DFT results

At the SevenNet-l3i5 (machine-learned potential) level, ScNbNi4Al2 (P-6m2) shows an E_form of -0.56 eV per atom. According to hybrid DFT (HSE06), tetragonal Nb₅Ge₃ (I4/mcm) (at 10 GPa) has a theoretical E_gap of 0.00 eV. Experimentally, Nb5Ge3 (I4/mcm) at ambient pressure has a band gap of 0 eV (a metal, no gap).